First-principles data

At the GGA-PBEsol level, Mn2FeS4 in C2/m shows an average Mn-site bond length (6 nearest neighbors) of 2.285 Å.